ordered Hf0.5Zr0.5O2 in P-1, H atom occupying an O lattice site (H_O), ordered alloy, 2i site coordinated by 1 Hf, 2 Zr and 1 O, mean distance 2.20 Å; DD-RSH-CAM (remark: this charge state isn't settled); r_min(H–Hf), charge state q = -2 1.97 angstrom; off-center displacement of H (charge state -2) 1.33 angstrom; r_min(H–Hf), charge state q = -3 1.89 angstrom; off-center displacement of H (charge state -3) 1.36 angstrom